Calculated properties

1. Mg4Pt15Sb (P4/mmm), neutral missing antimony atom, Sb-rich: DFT (r2SCAN) formation energy E_f 1.65 eV
2. D019 Fe3Ge (P6_3/mmc), neutral missing iron atom, Fe-rich: DFT (r2SCAN) formation energy E_f 0.97 eV
3. OS2Y2 (P2_1/c), neutral missing yttrium atom, site 4e at 0.36 0.55 0.25, Y-rich: DFT (r2SCAN) formation energy E_f 9.63 eV
4. Co8O23Sr8 (I4mm), neutral missing cobalt atom, site 4b at 0 0.5 0.25, Co-rich: r²SCAN+U formation energy E_f 4.51 eV
5. SrCaMgAs2 (Cmc21), neutral As vacancy, site 4a at 0 0.17 0.55, As-rich: r²SCAN+rVV10 formation energy E_f 4.19 eV
6. Ba3Sc2Cr2As2O5 (I4/mmm), neutral Sc vacancy, Sc-rich: DFT (r2SCAN) formation energy E_f 8.13 eV
7. Ba2C2F3O6Y (Pbcn), neutral missing carbon atom, C-rich: DFT (r2SCAN) formation energy E_f 6.83 eV
8. Fe2V4O13 (P21/c), neutral O vacancy, site 4e at 0.14 0.14 0.41, O-rich: r²SCAN+U formation energy E_f 3.07 eV
9. B2MgNi3 (P6_422), neutral missing boron atom, B-rich: DFT (r2SCAN) formation energy E_f 1.66 eV
10. ZrP2S7 (Fddd), neutral S vacancy, site 32h at 0.09 0.34 0.73, S-rich: r²SCAN+rVV10 formation energy E_f 1.21 eV
11. B2Rh3Y (P6/mmm), neutral missing yttrium atom, Y-rich: DFT (r2SCAN) formation energy E_f 3.78 eV
12. Ga7AlAs8 (F-43m), neutral Ga vacancy, site 4a at 0 0 0, Ga-rich: DFT (r2SCAN) formation energy E_f 3.79 eV
13. BaO6SrTi2 (I4mm), neutral missing titanium atom, Ti-rich: DFT (r2SCAN) formation energy E_f 13.93 eV
14. Mg4TeSe2S (P-4m2), neutral Mg vacancy, site 2g at 0 0.5 0.15, Mg-rich: r²SCAN+rVV10 formation energy E_f 4.15 eV
15. Nb5Si3 (I4/mcm), neutral missing silicon atom, site 8h at 0.37 0.87 0, Si-rich: DFT (r2SCAN) formation energy E_f 2.92 eV
16. Ba3CaO6Rh (R-3c), neutral missing barium atom, Ba-rich: DFT (r2SCAN) formation energy E_f 6.69 eV